First-principles data

| Formula | Case | Theory | Remark | Change in formation energy at -2% biaxial strain in the (001) plane in the most favourable orientation (charge +4, Fermi level at the valence band top) [meV] | Change in formation energy at +2% biaxial strain in the (001) plane in the most favourable orientation (charge +4, Fermi level at the valence band top) [meV] |
|---|---|---|---|---|---|
| cubic Sc2O3 | vacancy–nitrogen complex (V_Sc–N_O), global-minimum configuration found for each charge state | HSE06 | it may have changed its form; not checked against measurements | 358 | -101 |